Compound  Symmetry  Theory  Resistivity times mean free path along worst axis [×10⁻¹⁶ Ω m²]
ordered YAs0.5P0.5  R-3m  r²SCAN  99.8